Formula; Symmetry; Case; Functional; Lowest ω_opt(Γ) (< 0 if imaginary) [cm⁻¹]
cubic Al3VN; No. 221; -; SevenNet-l3i5 (machine-learned potential); -119.2
orthorhombic Ge5Si; No. 44; biaxially strained by +1% in the (001) plane; r2SCAN; 83.02